Within rev-vdW-DF2, the elementary step CHCHCCH* + O* → CHCCHC* + OH* on Ru(10-15) (remark: not checked against measurements) is found to have a reaction energy at infinite separation of the adsorbed species of 0.20 eV.
the decomposition of surface-bound CH2CH(CH)O to surface-bound CH2CH(C)O and hydrogen adatom on Mo(111) was studied in RPBE//rev-vdW-DF2 (remark: not checked against measurements), where its reaction energy at infinite separation of the adsorbed species equals -0.61 eV.